Relaxed structures from a DFT study of C on O's site next to Y on Zr's site in ZrO2 (P21/c); at a 3-fold site of O

They can include metastable forms, forms that only their symmetry keeps from distorting, and reference structures, such as a clean host or a free molecule. Many lattices were held, and may come from another functional. Learned potentials proposed many of the starting structures, and made any amorphous part.

A supercell with the defect (1 C, 47 O, 1 Y and 23 Zr atoms, charge +2, net moment 1 μB), relaxed in r2SCAN:
72
Lattice="-6.0151 5.2249 5.2704 -6.0151 -5.2249 5.2704 3.43 0 10.5114" pbc="T T T"
O -3.423 0.936 3.417
Zr -1.797 -0.228 3.728
Zr -4.698 -2.817 4.186
Zr -4.69 2.376 4.174
O -3.013 -1.741 4.471
O -1.176 1.289 5.16
O -5.773 -1.27 5.414
O -0.749 -1.246 5.361
O -5.761 3.958 5.433
O -3.945 1.74 6.082
O -3.949 -3.534 6.225
Zr -2.247 -2.389 6.388
Zr -2.221 2.841 6.369
Zr -0.107 0.275 6.727
Zr -5.122 0.222 6.813
O -3.392 -0.841 7.098
O -6.538 -3.892 7.849
O -6.725 1.32 7.784
O -1.574 1.361 7.799
O -6.237 -1.331 8.027
O -1.039 -1.319 7.984
O -6.243 3.838 8.008
O 0.835 0.728 8.58
O -9.56 0.886 8.701
O -4.344 0.953 8.767
Zr -7.836 -0.221 8.986
Zr -2.635 -0.238 9.007
Zr 2.6 -0.144 9.097
O -4.508 -4.859 9.255
Zr -5.683 2.366 9.428
Zr -5.597 -2.759 9.506
O -3.771 -1.892 9.611
O -9.032 -1.678 9.785
C -4.282 4.422 10.016
O -1.88 1.203 10.378
O -7.204 1.267 10.398
O -6.656 -1.251 10.594
O -1.49 -1.307 10.624
O 0.435 1.667 11.275
O -4.929 1.86 11.308
O -4.26 4.625 11.368
O -4.962 -3.264 11.467
Zr -3.087 -2.424 11.635
Y -2.983 2.708 11.615
Zr -5.917 0.236 12.009
Zr -0.804 0.173 12.041
Zr -11.126 0.114 12.117
O -4.134 -0.735 12.221
O 0.917 -0.899 12.32
O -9.398 -0.93 12.536
O -2.462 -3.905 13.045
O -2.313 1.264 13.116
O -7.531 1.364 13.054
O -6.955 -1.377 13.198
O -1.909 -1.392 13.27
O -2.029 3.933 13.286
O -5.245 0.82 13.972
Zr -8.333 -0.202 14.234
Zr -3.475 -0.214 14.249
Zr -6.309 -2.901 14.651
Zr -6.37 2.432 14.685
O -4.583 -1.834 14.908
O -4.603 3.452 14.866
O -2.802 -3.978 15.728
O -7.962 1.263 15.7
O -2.83 1.261 15.68
O -7.406 -1.294 15.783
O -5.648 1.731 16.585
Zr -3.9 -2.404 16.907
Zr -3.929 2.789 16.876
Zr -6.861 0.215 17.312
O -5.163 -0.931 17.599

A supercell with the defect (1 C, 47 O, 1 Y and 23 Zr atoms, charge +2, net moment 1 μB), relaxed in HSE06:
72
Lattice="-6.0151 5.2249 5.2704 -6.0151 -5.2249 5.2704 3.43 0 10.5114" pbc="T T T"
O -3.408 0.952 3.397
Zr -1.802 -0.235 3.729
Zr -4.695 -2.818 4.19
Zr -4.682 2.371 4.175
O -3.025 -1.728 4.488
O -1.167 1.29 5.158
O -5.786 -1.271 5.42
O -0.761 -1.249 5.364
O -5.772 3.962 5.44
O -3.936 1.725 6.062
O -3.941 -3.548 6.209
Zr -2.25 -2.39 6.383
Zr -2.23 2.845 6.369
Zr -0.106 0.278 6.723
Zr -5.118 0.222 6.814
O -3.4 -0.859 7.112
O -6.517 -3.89 7.849
O -6.716 1.318 7.777
O -1.562 1.362 7.791
O -6.253 -1.329 8.033
O -1.048 -1.32 7.987
O -6.253 3.839 8.01
O 0.846 0.742 8.564
O -9.55 0.901 8.687
O -4.336 0.962 8.733
Zr -7.843 -0.224 8.988
Zr -2.636 -0.239 8.999
Zr 2.598 -0.14 9.103
O -4.496 -4.873 9.256
Zr -5.68 2.355 9.42
Zr -5.604 -2.753 9.518
O -3.789 -1.864 9.636
O -9.043 -1.663 9.802
C -4.286 4.413 10.007
O -1.868 1.202 10.369
O -7.193 1.268 10.392
O -6.667 -1.255 10.601
O -1.502 -1.306 10.63
O 0.449 1.647 11.255
O -4.902 1.817 11.268
O -4.951 -3.281 11.448
O -4.283 4.599 11.352
Zr -3.088 -2.419 11.636
Y -2.978 2.704 11.608
Zr -5.917 0.24 12.016
Zr -0.796 0.175 12.04
Zr -11.125 0.113 12.118
O 0.904 -0.919 12.343
O -4.156 -0.766 12.257
O -9.403 -0.935 12.54
O -2.448 -3.904 13.042
O -2.299 1.261 13.107
O -7.525 1.359 13.052
O -6.967 -1.374 13.205
O -1.92 -1.391 13.278
O -2.049 3.933 13.293
O -5.225 0.857 13.944
Zr -8.337 -0.205 14.237
Zr -3.477 -0.215 14.246
Zr -6.305 -2.902 14.652
Zr -6.369 2.432 14.69
O -4.604 -1.804 14.936
O -4.621 3.479 14.897
O -2.796 -3.973 15.721
O -7.949 1.265 15.694
O -2.819 1.266 15.672
O -7.416 -1.292 15.786
O -5.637 1.713 16.568
Zr -3.907 -2.399 16.906
Zr -3.932 2.791 16.874
Zr -6.857 0.218 17.317
O -5.179 -0.949 17.624

A supercell with the defect (1 C, 47 O, 1 Y and 23 Zr atoms, charge +2, net moment 1 μB), relaxed in PBEsol:
72
Lattice="-6.0151 5.2249 5.2704 -6.0151 -5.2249 5.2704 3.43 0 10.5114" pbc="T T T"
O -3.418 0.939 3.412
Zr -1.795 -0.234 3.727
Zr -4.698 -2.826 4.189
Zr -4.69 2.369 4.174
O -3.016 -1.738 4.477
O -1.178 1.289 5.161
O -5.776 -1.27 5.416
O -0.747 -1.247 5.359
O -5.762 3.96 5.435
O -3.94 1.737 6.077
O -3.944 -3.538 6.212
Zr -2.247 -2.383 6.386
Zr -2.221 2.847 6.369
Zr -0.113 0.28 6.725
Zr -5.124 0.229 6.813
O -3.399 -0.849 7.104
O -6.726 1.32 7.78
O -1.575 1.362 7.799
O -6.533 -3.89 7.851
O -6.241 -1.331 8.029
O -1.044 -1.32 7.985
O -6.244 3.838 8.005
O 0.841 0.733 8.572
O -9.553 0.89 8.695
O -4.342 0.951 8.75
Zr -7.834 -0.227 8.987
Zr -2.635 -0.244 9.003
Zr 2.604 -0.147 9.102
O -4.514 -4.871 9.251
Zr -5.683 2.356 9.423
Zr -5.602 -2.761 9.512
O -3.78 -1.881 9.624
O -9.036 -1.675 9.79
C -4.285 4.417 10.01
O -1.875 1.202 10.377
O -7.201 1.265 10.4
O -6.658 -1.253 10.597
O -1.496 -1.306 10.627
O 0.442 1.659 11.272
O -4.907 1.837 11.285
O -4.279 4.606 11.36
O -4.953 -3.278 11.456
Zr -3.084 -2.418 11.636
Y -2.974 2.71 11.606
Zr -5.918 0.245 12.013
Zr -0.803 0.179 12.043
Zr -11.129 0.119 12.119
O -4.148 -0.754 12.243
O 0.909 -0.908 12.333
O -9.398 -0.927 12.537
O -2.458 -3.906 13.047
O -2.311 1.264 13.111
O -7.526 1.363 13.054
O -6.954 -1.382 13.201
O -1.911 -1.394 13.272
O -2.037 3.93 13.288
O -5.234 0.835 13.963
Zr -8.327 -0.21 14.234
Zr -3.471 -0.223 14.25
Zr -6.309 -2.911 14.653
Zr -6.373 2.426 14.689
O -4.594 -1.822 14.925
O -4.615 3.465 14.886
O -2.801 -3.978 15.73
O -7.962 1.262 15.7
O -2.827 1.262 15.677
O -7.405 -1.294 15.787
O -5.645 1.724 16.58
Zr -3.899 -2.395 16.909
Zr -3.929 2.797 16.875
Zr -6.863 0.221 17.314
O -5.17 -0.937 17.609

A supercell with the defect (1 C, 47 O, 1 Y and 23 Zr atoms, charge +2, net moment 1 μB), relaxed in RPBE:
72
Lattice="-6.0151 5.2249 5.2704 -6.0151 -5.2249 5.2704 3.43 0 10.5114" pbc="T T T"
O -3.432 0.924 3.431
Zr -1.796 -0.23 3.725
Zr -4.703 -2.822 4.184
Zr -4.692 2.375 4.173
O -3.006 -1.755 4.451
O -1.187 1.289 5.162
O -5.762 -1.267 5.412
O -0.745 -1.241 5.36
O -5.75 3.959 5.428
O -3.955 1.756 6.101
O -3.957 -3.523 6.241
Zr -2.248 -2.387 6.389
Zr -2.219 2.844 6.369
Zr -0.115 0.275 6.733
Zr -5.124 0.227 6.815
O -3.384 -0.825 7.084
O -6.732 1.323 7.787
O -1.587 1.362 7.804
O -6.547 -3.889 7.852
O -6.223 -1.332 8.026
O -1.031 -1.321 7.982
O -6.231 3.836 8.006
O 0.825 0.712 8.598
O -9.57 0.871 8.717
O -4.345 0.949 8.794
Zr -7.832 -0.22 8.985
Zr -2.636 -0.242 9.011
Zr 2.602 -0.153 9.093
O -4.51 -4.856 9.261
Zr -5.677 2.372 9.436
Zr -5.598 -2.759 9.507
O -3.762 -1.915 9.591
O -9.025 -1.688 9.77
C -4.277 4.423 10.026
O -1.89 1.205 10.381
O -7.21 1.268 10.402
O -1.481 -1.306 10.619
O -6.648 -1.243 10.591
O 0.424 1.686 11.293
O -4.944 1.889 11.341
O -4.252 4.634 11.384
O -4.973 -3.247 11.49
Zr -3.088 -2.424 11.635
Y -2.982 2.711 11.613
Zr -5.916 0.242 12.007
Zr -0.808 0.176 12.037
Zr -11.128 0.119 12.117
O -4.118 -0.711 12.193
O 0.933 -0.877 12.293
O -9.399 -0.928 12.536
O -2.474 -3.905 13.046
O -2.323 1.27 13.116
O -7.54 1.366 13.056
O -6.945 -1.383 13.194
O -1.899 -1.395 13.262
O -2.017 3.929 13.279
O -5.259 0.793 13.994
Zr -8.329 -0.207 14.235
Zr -3.473 -0.216 14.248
Zr -6.307 -2.903 14.65
Zr -6.368 2.43 14.681
O -4.588 3.428 14.838
O -4.567 -1.853 14.885
O -2.812 -3.984 15.732
O -7.969 1.261 15.704
O -2.839 1.256 15.682
O -7.396 -1.296 15.785
O -5.656 1.748 16.603
Zr -3.896 -2.402 16.907
Zr -3.924 2.791 16.876
Zr -6.862 0.215 17.31
O -5.15 -0.915 17.579
